Computed values

* Cu₂GeSiTe₄ in Fmm2, orthorhombic: r²SCAN+rVV10 threshold photon energy ħω_ib for interband absorption 0.62 eV, total solar absorptance of an opaque surface 60 %, visible light transmittance of a 10 nm film 41 %, bandwidth of hyperbolic dispersion 0.00 eV, average interband dielectric loss factor ε″ over the 800–2500 nm band 10
* Al₂SiO in I4̄2d, tetragonal: r²SCAN threshold photon energy ħω_ib for interband absorption 0.82 eV, total solar absorptance of an opaque surface 56 %, visible light transmittance of a 10 nm film 24 %, bandwidth of hyperbolic dispersion 0.00 eV, average interband dielectric loss factor ε″ over the 800–2500 nm band 3.6
* BaPdZrS₃ in P2₁/m, monoclinic: r²SCAN threshold photon energy ħω_ib for interband absorption 0.97 eV, total solar absorptance of an opaque surface 71 %, visible light transmittance of a 10 nm film 52 %, bandwidth of hyperbolic dispersion 0.00 eV, average interband dielectric loss factor ε″ over the 800–2500 nm band 0.98
* LaAl₃Ge₃ in R3̄, rhombohedral: r²SCAN threshold photon energy ħω_ib for interband absorption 0.80 eV, total solar absorptance of an opaque surface 53 %, visible light transmittance of a 10 nm film 24 %, bandwidth of hyperbolic dispersion 0.00 eV, average interband dielectric loss factor ε″ over the 800–2500 nm band 8.3
* CdTlSb in Pnma, orthorhombic: r²SCAN+rVV10 threshold photon energy ħω_ib for interband absorption 0.52 eV, total solar absorptance of an opaque surface 42 %, visible light transmittance of a 10 nm film 11 %, bandwidth of hyperbolic dispersion 0.00 eV, average interband dielectric loss factor ε″ over the 800–2500 nm band 21
* Ag₂SbAsS₄ in Imma, orthorhombic: r²SCAN threshold photon energy ħω_ib for interband absorption 1.03 eV, total solar absorptance of an opaque surface 48 %, visible light transmittance of a 10 nm film 12 %, bandwidth of hyperbolic dispersion 0.00 eV, average interband dielectric loss factor ε″ over the 800–2500 nm band 4.7
* SrCaAs2 in P-62m: r²SCAN+rVV10 threshold photon energy ħω_ib for interband absorption 1.65 eV, total solar absorptance of an opaque surface 68 %, visible light transmittance of a 10 nm film 38 %, bandwidth of hyperbolic dispersion 0.00 eV, average interband dielectric loss factor ε″ over the 800–2500 nm band 0.18
* Si₂Te in Cmcm, orthorhombic: r²SCAN+rVV10 threshold photon energy ħω_ib for interband absorption 1.02 eV, total solar absorptance of an opaque surface 68 %, visible light transmittance of a 10 nm film 54 %, bandwidth of hyperbolic dispersion 0.15 eV, average interband dielectric loss factor ε″ over the 800–2500 nm band 1.0
* PdGeSe in Pca2₁, orthorhombic: r²SCAN threshold photon energy ħω_ib for interband absorption 0.43 eV, total solar absorptance of an opaque surface 47 %, visible light transmittance of a 10 nm film 15 %, bandwidth of hyperbolic dispersion 0.00 eV, average interband dielectric loss factor ε″ over the 800–2500 nm band 15
* Sr2AgSb2 in C2/m: r²SCAN+rVV10 threshold photon energy ħω_ib for interband absorption 0.83 eV, total solar absorptance of an opaque surface 60 %, visible light transmittance of a 10 nm film 26 %, bandwidth of hyperbolic dispersion 0.00 eV, average interband dielectric loss factor ε″ over the 800–2500 nm band 3.4
* HfNiIrAl in F4̄3m, cubic: r²SCAN threshold photon energy ħω_ib for interband absorption 0.34 eV, total solar absorptance of an opaque surface 49 %, visible light transmittance of a 10 nm film 35 %, average interband dielectric loss factor ε″ over the 800–2500 nm band 53
* AgIn4SbSe8 in R3m: r²SCAN+rVV10 threshold photon energy ħω_ib for interband absorption 1.28 eV, total solar absorptance of an opaque surface 68 %, visible light transmittance of a 10 nm film 47 %, bandwidth of hyperbolic dispersion 0.00 eV, average interband dielectric loss factor ε″ over the 800–2500 nm band 0.97